DFT results

According to r2SCAN+rVV10, HfO2 (polar orthorhombic Pca2₁) doped with Pb on 9.38% of the cation sublattice and charge-balanced by vacancies on 4.69% of O sites (fully relaxed, one Hf29Pb3O61 special quasirandom structure (SQS), single-domain, x_1 along the long axis and x_3 along P, with P referenced to fluorite) has a frozen-ion piezoelectric constant e33 of 0.61 C/m², an ion-relaxation contribution to e33 of -2.11 C/m² and a clamped-ion component C33 of the elastic tensor of 411 GPa. According to binary-encounter-Bethe (BEB) theory on Hartree-Fock orbitals with an ωB97M-V threshold, gaseous c-C4F8 (name: octafluorocyclobutane) (remark: not checked against measurements; its ionization threshold is unsure) has an ionization rate constant Kiz for Maxwellian electrons at Te = 2 eV of 2.5e-17 m³/s, an ionization rate constant Kiz for Maxwellian electrons at Te = 3 eV of 3.5e-16 m³/s, an ionization rate constant Kiz for Maxwellian electrons at Te = 5 eV of 4.1e-15 m³/s and an ionization rate constant Kiz for Maxwellian electrons at Te = 10 eV of 3.9e-14 m³/s. At the r²SCAN level, an In atom (bonded to 5 O; 3.87 Å from the defect) at interstitial H (charge +1; as a hydroxyl; nearest metals Zn at 2.3 Å, In at 2.7 Å, In at 2.7 Å, In at 2.8 Å and Zn at 3.0 Å) in amorphous InGaZnO4 generated with a cooling rate of 3 K/ps (remark: not checked against measurements; a learned potential made the glass; without the cell's charged background, about 0.2 eV higher per unit of positive charge; with the core hole its sign may differ) shows an In 1s binding energy shift in the initial-state approximation, relative to the In mean in the pristine film of 0.27 eV and a defect-induced initial-state shift in the In 1s binding energy of the same atom of -0.01 eV. At the r2SCAN+rVV10 on rescaled r2SCAN geometries level, H trapped at a vacancy of Al in Ni2Al3 (P-3m1) (the lowest of the inequivalent Al sites) (remark: not checked against measurements; includes the vacancy's move to another kind of site) shows a common logarithm of the vacancy content per matrix atom that puts half of the H in H–vacancy complexes at 100 °C of -12.5, a common logarithm of the vacancy content per matrix atom that puts half of the H in H–vacancy complexes at 400 °C of -7.5 and a common logarithm of the vacancy content per matrix atom that puts half of the H in H–vacancy complexes at 800 °C of -5.2. At the RPBE level, one Ru adatom on surface-alloyed Co(0001) (top-layer atomic ratio Ru:Co = 1:3) (remark: the added element's arrangement is assumed) shows a dTS(ad–Co), shortest, lowest-barrier hop of 2.28 Å, an adatom height at the transition state of the easiest hop, relative to the clean surface's outermost atom of 1.80 Å, a net atomic charge from Bader analysis at the saddle of the easiest hop of -0.04 e and an unsigned Hirshfeld spin moment of the adatom in the transition state for the easiest hop of 1.73 μ_B. At the rev-vdW-DF2 level, the reaction AlH3(N(CH3)3)* → AlH2(N(CH3)3)* + H* on Al-terminated θ-CuAl2(001) precovered with 8.2 Cl per nm² (surface cell area 1.46 nm²) (remark: this method missed its lab check on clean surfaces' barriers; the surface itself rearranges; the saddle has no imaginary mode on a rigid slab; the layer rearranges into a higher form than its reference, and a lower one may exist) shows a transition-state energy relative to the adsorbed reactant of 0.60 eV. At the binary-encounter-Bethe (BEB) theory on Hartree-Fock orbitals with an ωB97M-V threshold level, gaseous Y(NH2)2 (name: diamidoyttrium) (remark: not checked against measurements; Hartree-Fock's electronic state may differ from DFT's) shows a peak total electron-impact ionisation cross-section of 10.7 Å² and an electron energy E_max at peak ionization cross section of 64 eV. At the r2SCAN+rVV10 level, the reaction Si-O + CH3OH → Si-OCH3 + H-O of one molecule with one Si-O bond in amorphous SiO2 network (at a representative 1.63 Å Si–O bond, attacked Si coordinated by 4 O, leaving O by 2 Si, Si–O–Si angle 126°, before adsorption of the molecule) (remark: a learned potential made the glass) shows a q_Bader(attacked Si) of 3.26 e and a net Bader charge on the departing O of -1.63 e. At the transition-state theory on optB88-vdW//r2SCAN+rVV10 level, the reaction O-H* + HfCl4 → O-HfCl3* + HCl at a full inhibitor layer of hexanethiol (bound by HexSH + OH* → C6H13S* + H2O; 4.2 per nm²), less one molecule per cell, on OH-terminated amorphous HfO2 (6.7 OH nm⁻²) (1.19 nm² slab cell, gas phase at 10 Pa) (remark: not checked against measurements; a higher saddle may lie on the way; an unconfirmed saddle; one patch of a glass that a learned potential made; the separated products may be too high; with estimated vibrations) shows a log10 of net reaction events per site per second at 150 °C, disregarding competing reactions of 4.1, a log10 of net reaction events per site per second at 250 °C, disregarding competing reactions of 4.1 and a log10 of net reaction events per site per second at 350 °C, disregarding competing reactions of 4.1. At the r2SCAN+rVV10 level, the reaction Hf(NEtMe)4 → Hf(NEtMe)3* + NEtMe* (Hf(NEtMe)4 = tetrakis(ethylmethylamido)hafnium) on OH-terminated amorphous Ta2O5 (4.7 OH nm⁻²) (1.27 nm² supercell) (remark: not checked against measurements; one patch of a glass that a learned potential made; other bonds change too; the slab has a lower form) shows an energy change from isolated reactants to adsorbed products, surface annealed of -1.82 eV. According to r2SCAN with HSE06 band edges, a carbon interstitial in hafnon (hafnium silicate) (at the chemical-potential limit giving the lowest formation energy, Δμ(C) = 0 eV (elemental reference)) (remark: a lower state may be missing; an unsure finite-size correction; not checked against measurements) has a formation energy in the +4 charge state with the Fermi level at the valence band maximum of -5.52 eV. At the r2SCAN+rVV10 level, the reaction Mg(C5H5)2(g) + H* → MgC5H5* + C5H6(g) (exchange with a surface group; the molecule's C atom bonds to the surface group's H atom, and the rest of the molecule stays on the surface) at a surface N adatom on Al0.25Ga0.75N (0001) growth surface, 2×2, with N adatoms and H surface coverage (1.04 nm² surface cell) (remark: one random arrangement of the alloy; the saddle covers only a later part of the step) shows a QTAIM (Bader) charge of the reacting N atom at the transition state of -1.86 e, a QTAIM (Bader) charge of the reacting H atom at the transition state of 0.29 e and a QTAIM (Bader) charge of the reacting Mg atom at the transition state of 1.71 e.